Calculated properties

PBEsol run on RbYO₂ in P6₃/mmc (remark: without LO-TO splitting) finished: top zone-centre optical mode = 502 cm-1
PET-OMat-S (machine-learned potential) run on BaCd2 in P6/mmm (remark: doubtful: it relaxed to a cell whose proportions differ from the given one's by over 8%; without LO-TO splitting) finished: top zone-centre optical mode = 108 cm-1
r2SCAN run on Zn₃CoN in P4/mmm, under uniaxial strain of -1% in the [001] direction (remark: without LO-TO splitting) finished: top zone-centre optical mode = 774 cm-1
HSE06 run on MnGaGe in P4/nmm, under uniaxial strain of -0.8% in the [100] direction (remark: without LO-TO splitting) finished: top zone-centre optical mode = 241 cm-1